With DFT (r2SCAN), we obtain for an In atom (neighbours O at 2.05, 2.06, 2.10 and 2.11 Å; H at 2.43 Å; nearest metal Zn at 3.18 Å; 2.43 Å from the defect) at interstitial H (charge 0; as H on metal; nearest metals Zn at 1.7 Å, In at 2.4 Å, Zn at 2.7 Å, Zn at 3.0 Å and Zn at 3.8 Å) in amorphous InGaZnO4 of low density (5.53 g/cm³) (remark: a learned potential made the glass; the structure isn't a minimum in HSE06; this method's Ga and In couplings were 30 to 70% too small in two measured radicals; the isotropic part lacks core polarization; this form is never the stable one in HSE06) an isotropic ¹¹⁵In hyperfine coupling of -117 MHz, a principal ¹¹⁵In hyperfine value (smallest in size) of -114 MHz, a principal ¹¹⁵In hyperfine value (middle in size) of -117 MHz and a principal ¹¹⁵In hyperfine value (largest in size) of -121 MHz. With LAK on r2SCAN geometries, we obtain for an In atom (neighbours O at 2.12, 2.13, 2.20 and 2.21 Å; nearest metal Zn at 3.02 Å; 1.86 Å from the defect) with the most spin in its sphere at an O vacancy (charge +1; the missing O was bonded to 2 In and 1 Zn; nearest metals In at 1.9 Å, In at 2.0 Å, Zn at 2.1 Å, Zn at 3.4 Å and Zn at 3.4 Å) in amorphous indium zinc oxide with an atomic In:Zn ratio of 1:1 (remark: not checked against measurements; a learned potential made the glass; it may ionize in a larger cell; the isotropic part lacks core polarization; this form is never the stable one in HSE06) an isotropic ¹¹⁵In hyperfine coupling of 3026 MHz, a principal ¹¹⁵In hyperfine value (smallest in size) of 2948 MHz, a principal ¹¹⁵In hyperfine value (middle in size) of 2951 MHz and a principal ¹¹⁵In hyperfine value (largest in size) of 3177 MHz. With HSE06 on r2SCAN geometries, we obtain for an In atom (neighbours O at 2.12, 2.13, 2.13, 2.15 and 2.18 Å; nearest metal Zn at 2.98 Å; 4.74 Å from the defect) at an O vacancy (charge +1; the missing O was bonded to 1 In and 2 Zn; nearest metals In at 1.7 Å, Zn at 2.1 Å, Zn at 2.7 Å, In at 3.6 Å and In at 3.6 Å) in amorphous In-Zn oxide (In:Zn = 5:1) (remark: not checked against measurements; a learned potential made the glass; this method's Ga and In couplings were 30 to 70% too small in two measured radicals; the isotropic part lacks core polarization; this form is never the stable one in HSE06) an isotropic ¹¹⁵In hyperfine coupling of 66.3 MHz, a principal ¹¹⁵In hyperfine value (smallest in size) of 63.5 MHz, a principal ¹¹⁵In hyperfine value (middle in size) of 63.6 MHz and a principal ¹¹⁵In hyperfine value (largest in size) of 71.7 MHz. Calculations on an In atom (neighbours O at 2.08, 2.09, 2.11, 2.28 and 2.34 Å; nearest metal Zn at 3.04 Å; 4.16 Å from the defect) at an O vacancy (charge +1; the missing O was bonded to 1 In and 3 Zn; nearest metals Zn at 1.5 Å, Zn at 2.1 Å, In at 2.5 Å, Zn at 3.5 Å and Ga at 3.6 Å) in amorphous In-Ga-Zn-O (In:Ga:Zn = 2:1:2) with LAK on r2SCAN geometries (remark: not checked against measurements; a learned potential made the glass; it may ionize in a larger cell; the isotropic part lacks core polarization; this form is never the stable one in HSE06) yield an isotropic ¹¹⁵In hyperfine coupling of 70.1 MHz, a principal ¹¹⁵In hyperfine value (smallest in size) of 69.0 MHz, a principal ¹¹⁵In hyperfine value (middle in size) of 69.7 MHz and a principal ¹¹⁵In hyperfine value (largest in size) of 71.6 MHz. With DFT (r2SCAN), we obtain for the metal with the most spin at an O vacancy holding one H (charge 0; with one electron trapped on metals) in amorphous In-Ga-Zn-O (In:Ga:Zn = 1:1:2) (remark: not checked against measurements; a learned potential made the glass; this method's Ga and In couplings were 30 to 70% too small in two measured radicals; the isotropic part lacks core polarization; such forms are almost never the stable ones; most sites may ionize in a larger cell) an isotropic ¹¹⁵In hyperfine coupling (mean over 9 sites where that is In) of 3875 MHz, an isotropic ¹¹⁵In hyperfine coupling (lowest of 9 sites where that is In) of 1971 MHz, an isotropic ¹¹⁵In hyperfine coupling (highest of 9 sites where that is In) of 5841 MHz and a scatter (1σ) of the isotropic ¹¹⁵In hyperfine coupling (over 9 sites where that is In) of 1501 MHz. With LAK on r2SCAN geometries, we obtain for an In atom (neighbours O at 2.08, 2.09, 2.10 and 2.18 Å; nearest metal Ga at 2.96 Å; 1.67 Å from the defect) with the most spin in its sphere at an O vacancy holding one H (charge 0; as H on metal; the missing O was bonded to 2 In and 2 Ga; nearest metals In at 1.7 Å, Zn at 1.8 Å, Ga at 2.2 Å, Ga at 3.2 Å and Ga at 3.6 Å) in amorphous In-Ga-Zn-O (In:Ga:Zn = 2:3:1) (remark: not checked against measurements; a learned potential made the glass; it may ionize in a larger cell; the isotropic part lacks core polarization; this form is never the stable one in HSE06) an isotropic ¹¹⁵In hyperfine coupling of 1644 MHz, a principal ¹¹⁵In hyperfine value (smallest in size) of 1565 MHz, a principal ¹¹⁵In hyperfine value (middle in size) of 1572 MHz and a principal ¹¹⁵In hyperfine value (largest in size) of 1795 MHz. Calculations on an In atom (neighbours O at 2.06, 2.08, 2.14, 2.22 and 2.25 Å; nearest metal Zn at 2.97 Å; 4.18 Å from the defect) at an O vacancy (charge +1; the missing O was bonded to 1 In and 2 Zn; nearest metals Zn at 1.9 Å, Zn at 1.9 Å, In at 2.1 Å, Zn at 3.3 Å and Zn at 3.4 Å) in amorphous indium zinc oxide with an atomic In:Zn ratio of 1:2 with LAK on r2SCAN geometries (remark: not checked against measurements; a learned potential made the glass; the isotropic part lacks core polarization; this form is never the stable one in HSE06) yield an isotropic ¹¹⁵In hyperfine coupling of 10.6 MHz, a principal ¹¹⁵In hyperfine value (smallest in size) of 10.0 MHz, a principal ¹¹⁵In hyperfine value (middle in size) of 10.4 MHz and a principal ¹¹⁵In hyperfine value (largest in size) of 11.2 MHz. With LAK on r2SCAN geometries, we obtain for an In atom (neighbours O at 2.12, 2.16, 2.19, 2.24, 2.25 and 2.27 Å; nearest metal Ga at 3.29 Å; 4.89 Å from the defect) at an O vacancy (charge +1; the missing O was bonded to 2 In and 2 Ga; nearest metals Ga at 1.8 Å, Ga at 2.2 Å, In at 2.5 Å, In at 2.6 Å and In at 3.6 Å) in amorphous indium gallium oxide with an atomic In:Ga ratio of 3:1 (remark: not checked against measurements; a learned potential made the glass; it may ionize in a larger cell; the isotropic part lacks core polarization; this form is never the stable one in HSE06) an isotropic ¹¹⁵In hyperfine coupling of 107 MHz, a principal ¹¹⁵In hyperfine value (smallest in size) of 104 MHz, a principal ¹¹⁵In hyperfine value (middle in size) of 104 MHz and a principal ¹¹⁵In hyperfine value (largest in size) of 112 MHz. Calculations on an In atom (neighbours O at 2.09, 2.14, 2.20, 2.21 and 2.41 Å; nearest metal Zn at 3.12 Å; 2.09 Å from the defect) at an O vacancy (charge +1; the missing O was bonded to 2 In and 2 Zn; nearest metals Zn at 1.8 Å, In at 2.1 Å, Zn at 2.2 Å, In at 2.9 Å and Zn at 3.0 Å) in amorphous In-Zn oxide (In:Zn = 1:3) with LAK on r2SCAN geometries (remark: not checked against measurements; a learned potential made the glass; it may ionize in a larger cell; the isotropic part lacks core polarization; this form is never the stable one in HSE06) yield an isotropic ¹¹⁵In hyperfine coupling of 1030 MHz, a principal ¹¹⁵In hyperfine value (smallest in size) of 986 MHz, a principal ¹¹⁵In hyperfine value (middle in size) of 989 MHz and a principal ¹¹⁵In hyperfine value (largest in size) of 1115 MHz. Calculations on an In atom (neighbours O at 2.06, 2.16, 2.16, 2.20 and 2.21 Å; nearest metal Zn at 2.99 Å; 4.58 Å from the defect) at an O vacancy (charge +1; the missing O was bonded to 2 In and 2 Zn; nearest metals Zn at 2.0 Å, In at 2.0 Å, In at 2.4 Å, Zn at 2.8 Å and In at 3.4 Å) in amorphous In-Ga-Zn-O (In:Ga:Zn = 2:1:3) with LAK on r2SCAN geometries (remark: not checked against measurements; a learned potential made the glass; it may ionize in a larger cell; the isotropic part lacks core polarization; this form is never the stable one in HSE06) yield an isotropic ¹¹⁵In hyperfine coupling of 59.0 MHz, a principal ¹¹⁵In hyperfine value (smallest in size) of 58.1 MHz, a principal ¹¹⁵In hyperfine value (middle in size) of 58.6 MHz and a principal ¹¹⁵In hyperfine value (largest in size) of 60.4 MHz. With DFT (r2SCAN), we obtain for an In atom (neighbours O at 2.13, 2.15, 2.17, 2.23, 2.32 and 2.36 Å; nearest metal Zn at 3.15 Å; 5.19 Å from the defect) at an O vacancy holding one H (charge 0; as H on metal; the missing O was bonded to 1 In and 2 Zn; nearest metals In at 1.7 Å, Zn at 2.2 Å, Zn at 2.5 Å, Zn at 2.6 Å and Zn at 3.1 Å) in amorphous indium zinc oxide with an atomic In:Zn ratio of 1:5 (remark: not checked against measurements; a learned potential made the glass; this method's Ga and In couplings were 30 to 70% too small in two measured radicals; the isotropic part lacks core polarization; this form is never the stable one in HSE06) an isotropic ¹¹⁵In hyperfine coupling of -19.7 MHz, a principal ¹¹⁵In hyperfine value (smallest in size) of -18.1 MHz, a principal ¹¹⁵In hyperfine value (middle in size) of -20.3 MHz and a principal ¹¹⁵In hyperfine value (largest in size) of -20.6 MHz. With LAK on r2SCAN geometries, we obtain for an In atom (neighbours O at 2.06, 2.06, 2.07 and 2.07 Å; nearest metal Ga at 3.18 Å; 4.78 Å from the defect) at an O vacancy (charge +1; the missing O was bonded to 1 In, 1 Ga and 1 Zn; nearest metals Ga at 1.9 Å, Zn at 2.3 Å, In at 2.6 Å, Zn at 3.0 Å and In at 3.5 Å) in amorphous In-Ga-Zn-O (In:Ga:Zn = 4:2:3) (remark: not checked against measurements; a learned potential made the glass; it may ionize in a larger cell; the isotropic part lacks core polarization; this form is never the stable one in HSE06) an isotropic ¹¹⁵In hyperfine coupling of 121 MHz, a principal ¹¹⁵In hyperfine value (smallest in size) of 120 MHz, a principal ¹¹⁵In hyperfine value (middle in size) of 120 MHz and a principal ¹¹⁵In hyperfine value (largest in size) of 124 MHz. Calculations on an In atom (neighbours O at 2.04, 2.08, 2.09, 2.13 and 2.16 Å; nearest metal Ga at 2.89 Å; 4.88 Å from the defect) at an O vacancy (charge +1; the missing O was bonded to 1 In, 1 Ga and 1 Zn; nearest metals Ga at 1.7 Å, In at 2.0 Å, Zn at 2.5 Å, Ga at 3.2 Å and Ga at 3.5 Å) in amorphous In-Ga-Zn-O (In:Ga:Zn = 1:4:1) with HSE06 on r2SCAN geometries (remark: not checked against measurements; a learned potential made the glass; this method's Ga and In couplings were 30 to 70% too small in two measured radicals; the isotropic part lacks core polarization; this form is never the stable one in HSE06) yield an isotropic ¹¹⁵In hyperfine coupling of 46.4 MHz, a principal ¹¹⁵In hyperfine value (smallest in size) of 44.2 MHz, a principal ¹¹⁵In hyperfine value (middle in size) of 44.7 MHz and a principal ¹¹⁵In hyperfine value (largest in size) of 50.3 MHz. Calculations on an In atom (neighbours O at 2.07, 2.08, 2.12, 2.14 and 2.18 Å; nearest metal Zn at 2.87 Å; 5.19 Å from the defect) at an O vacancy holding one H (charge 0; as H on metal; the missing O was bonded to 1 In and 2 Ga; nearest metals Ga at 1.9 Å, In at 2.6 Å, Ga at 2.7 Å, In at 3.0 Å and In at 3.6 Å) in amorphous In-Ga-Zn-O (In:Ga:Zn = 1:2:1) with DFT (r2SCAN) (remark: not checked against measurements; a learned potential made the glass; this method's Ga and In couplings were 30 to 70% too small in two measured radicals; the isotropic part lacks core polarization; this form is never the stable one in HSE06) yield an isotropic ¹¹⁵In hyperfine coupling of 37.2 MHz, a principal ¹¹⁵In hyperfine value (smallest in size) of 31.7 MHz, a principal ¹¹⁵In hyperfine value (middle in size) of 33.0 MHz and a principal ¹¹⁵In hyperfine value (largest in size) of 46.8 MHz. With LAK on r2SCAN geometries, we obtain for an In atom (neighbours O at 2.06, 2.13, 2.14, 2.16 and 2.31 Å; nearest metal Zn at 3.05 Å; 4.32 Å from the defect) at an O vacancy (charge +1; the missing O was bonded to 2 In and 2 Zn; nearest metals Zn at 1.7 Å, In at 2.1 Å, Zn at 2.3 Å, In at 2.4 Å and In at 3.8 Å) in amorphous In-Ga-Zn oxide (In:Ga:Zn = 3:1:1) (remark: not checked against measurements; a learned potential made the glass; it may ionize in a larger cell; the isotropic part lacks core polarization; this form is never the stable one in HSE06) an isotropic ¹¹⁵In hyperfine coupling of 91.0 MHz, a principal ¹¹⁵In hyperfine value (smallest in size) of 89.0 MHz, a principal ¹¹⁵In hyperfine value (middle in size) of 89.0 MHz and a principal ¹¹⁵In hyperfine value (largest in size) of 97.0 MHz. Calculations on an In atom (neighbours O at 2.12, 2.18, 2.26, 2.27, 2.31 and 2.37 Å; nearest metal In at 3.26 Å; 5.87 Å from the defect) at an O vacancy holding one H (charge 0; as H on metal; the missing O was bonded to 2 In and 1 Ga; nearest metals Ga at 1.9 Å, In at 2.2 Å, In at 2.3 Å, In at 3.4 Å and In at 3.5 Å) in amorphous indium gallium oxide with an atomic In:Ga ratio of 2:1 with LAK on r2SCAN geometries (remark: not checked against measurements; a learned potential made the glass; the isotropic part lacks core polarization; this form is never the stable one in HSE06) yield an isotropic ¹¹⁵In hyperfine coupling of 38.8 MHz, a principal ¹¹⁵In hyperfine value (smallest in size) of 38.0 MHz, a principal ¹¹⁵In hyperfine value (middle in size) of 38.0 MHz and a principal ¹¹⁵In hyperfine value (largest in size) of 40.3 MHz. Calculations on an In atom (neighbours O at 2.10, 2.16, 2.18, 2.19 and 2.20 Å; nearest metal Ga at 2.97 Å; 2.5 Å from the defect) at an O vacancy (charge +1; the missing O was bonded to 1 In, 1 Ga and 2 Zn; nearest metals Zn at 2.1 Å, Zn at 2.1 Å, In at 2.5 Å, Ga at 2.9 Å and Ga at 3.2 Å) in amorphous In-Ga-Zn-O (In:Ga:Zn = 3:1:2) with LAK on r2SCAN geometries (remark: not checked against measurements; a learned potential made the glass; it may ionize in a larger cell; the isotropic part lacks core polarization; this form is never the stable one in HSE06) yield an isotropic ¹¹⁵In hyperfine coupling of 173 MHz, a principal ¹¹⁵In hyperfine value (smallest in size) of 167 MHz, a principal ¹¹⁵In hyperfine value (middle in size) of 168 MHz and a principal ¹¹⁵In hyperfine value (largest in size) of 183 MHz. With LAK on r2SCAN geometries, we obtain for an In atom (neighbours O at 2.01, 2.03, 2.05, 2.27 and 2.31 Å; nearest metal Ga at 3.00 Å; 5.1 Å from the defect) at an O vacancy (charge +1; the missing O was bonded to 3 Ga; nearest metals Ga at 1.8 Å, Ga at 2.0 Å, Ga at 2.2 Å, In at 3.3 Å and Ga at 3.4 Å) in amorphous In-Ga oxide (In:Ga = 1:2) (remark: not checked against measurements; a learned potential made the glass; the isotropic part lacks core polarization; this form is never the stable one in HSE06) an isotropic ¹¹⁵In hyperfine coupling of 40.9 MHz, a principal ¹¹⁵In hyperfine value (smallest in size) of 38.4 MHz, a principal ¹¹⁵In hyperfine value (middle in size) of 38.7 MHz and a principal ¹¹⁵In hyperfine value (largest in size) of 45.7 MHz. With DFT (r2SCAN), we obtain for an In atom (neighbours O at 2.05, 2.13, 2.18, 2.19 and 2.19 Å; nearest metal In at 3.03 Å; 2.13 Å from the defect) at an O vacancy (charge +1; the missing O was bonded to 3 In; nearest metals In at 2.0 Å, In at 2.1 Å, In at 2.9 Å, In at 3.2 Å and In at 3.7 Å) in amorphous indium zinc oxide with an atomic In:Zn ratio of 2:1 (remark: not checked against measurements; a learned potential made the glass; it may ionize in a larger cell; this method's Ga and In couplings were 30 to 70% too small in two measured radicals; the isotropic part lacks core polarization; this form is never the stable one in HSE06) an isotropic ¹¹⁵In hyperfine coupling of 386 MHz, a principal ¹¹⁵In hyperfine value (smallest in size) of 380 MHz, a principal ¹¹⁵In hyperfine value (middle in size) of 380 MHz and a principal ¹¹⁵In hyperfine value (largest in size) of 398 MHz. Calculations on an In atom (neighbours O at 2.06, 2.09, 2.11, 2.11 and 2.23 Å; nearest metal Ga at 2.96 Å; 4.76 Å from the defect) at an O vacancy (charge +1; the missing O was bonded to 1 In and 2 Ga; nearest metals Ga at 1.7 Å, In at 1.9 Å, Ga at 2.5 Å, Ga at 3.3 Å and In at 3.4 Å) in amorphous indium gallium oxide with an atomic In:Ga ratio of 1:1 with HSE06 on r2SCAN geometries (remark: not checked against measurements; a learned potential made the glass; this method's Ga and In couplings were 30 to 70% too small in two measured radicals; the isotropic part lacks core polarization; this form is never the stable one in HSE06) yield an isotropic ¹¹⁵In hyperfine coupling of 33.5 MHz, a principal ¹¹⁵In hyperfine value (smallest in size) of 31.1 MHz, a principal ¹¹⁵In hyperfine value (middle in size) of 31.4 MHz and a principal ¹¹⁵In hyperfine value (largest in size) of 38.0 MHz. Calculations on an In atom (neighbours O at 2.02, 2.13, 2.16, 2.18 and 2.20 Å; H at 2.09 Å; nearest metal Zn at 2.88 Å; 2.09 Å from the defect) at an O vacancy holding two H (charge +1; as two H on metals; the missing O was bonded to 1 In, 1 Ga and 1 Zn; nearest metals Zn at 1.7 Å, Ga at 2.0 Å, In at 2.3 Å, Ga at 2.8 Å and Zn at 3.6 Å) in amorphous In-Ga-Zn-O (In:Ga:Zn = 2:1:1) with DFT (r2SCAN) (remark: a learned potential made the glass; the structure isn't a minimum in HSE06; this method's Ga and In couplings were 30 to 70% too small in two measured radicals; the isotropic part lacks core polarization; this form is never the stable one in HSE06) yield an isotropic ¹¹⁵In hyperfine coupling of -53.5 MHz, a principal ¹¹⁵In hyperfine value (smallest in size) of -37.9 MHz, a principal ¹¹⁵In hyperfine value (middle in size) of -59.8 MHz and a principal ¹¹⁵In hyperfine value (largest in size) of -62.8 MHz. With DFT (r2SCAN), we obtain for an In atom (neighbours O at 2.09, 2.10, 2.16, 2.19 and 2.23 Å; nearest metal Ga at 3.16 Å; 2.49 Å from the defect) at an O vacancy (charge +1; the missing O was bonded to 3 In and 1 Ga; nearest metals Ga at 1.8 Å, In at 2.4 Å, In at 2.5 Å, In at 2.6 Å and Zn at 3.0 Å) in amorphous In-Ga-Zn oxide (In:Ga:Zn = 1:3:2) (remark: not checked against measurements; a learned potential made the glass; this method's Ga and In couplings were 30 to 70% too small in two measured radicals; the isotropic part lacks core polarization; this form is never the stable one in HSE06) an isotropic ¹¹⁵In hyperfine coupling of 112 MHz, a principal ¹¹⁵In hyperfine value (smallest in size) of 108 MHz, a principal ¹¹⁵In hyperfine value (middle in size) of 108 MHz and a principal ¹¹⁵In hyperfine value (largest in size) of 119 MHz. Calculations on an In atom (neighbours O at 2.14, 2.14, 2.19, 2.19, 2.25 and 2.29 Å; nearest metal Ga at 3.20 Å; 4.66 Å from the defect) at an O vacancy (charge +1; the missing O was bonded to 1 In and 2 Ga; nearest metals Ga at 1.8 Å, Ga at 2.1 Å, In at 2.6 Å, Ga at 3.3 Å and Zn at 3.6 Å) in amorphous In-Ga-Zn-O (In:Ga:Zn = 3:2:1) with DFT (r2SCAN) (remark: not checked against measurements; a learned potential made the glass; it may ionize in a larger cell; this method's Ga and In couplings were 30 to 70% too small in two measured radicals; the isotropic part lacks core polarization; this form is never the stable one in HSE06) yield an isotropic ¹¹⁵In hyperfine coupling of 127 MHz, a principal ¹¹⁵In hyperfine value (smallest in size) of 126 MHz, a principal ¹¹⁵In hyperfine value (middle in size) of 126 MHz and a principal ¹¹⁵In hyperfine value (largest in size) of 131 MHz. Calculations on an In atom (neighbours O at 2.08, 2.13, 2.13, 2.20 and 2.21 Å; nearest metal Zn at 3.03 Å; 3.76 Å from the defect) at interstitial H (charge 0; as H on metal; nearest metals Zn at 1.7 Å, Zn at 1.7 Å, Zn at 3.3 Å, Ga at 3.4 Å and In at 3.5 Å) in amorphous In-Ga-Zn oxide (In:Ga:Zn = 1:1:4) with LAK on r2SCAN geometries (remark: a learned potential made the glass; the structure isn't a minimum in HSE06; the isotropic part lacks core polarization; this form is never the stable one in HSE06) yield an isotropic ¹¹⁵In hyperfine coupling of -57.3 MHz, a principal ¹¹⁵In hyperfine value (smallest in size) of -56.3 MHz, a principal ¹¹⁵In hyperfine value (middle in size) of -57.1 MHz and a principal ¹¹⁵In hyperfine value (largest in size) of -58.5 MHz.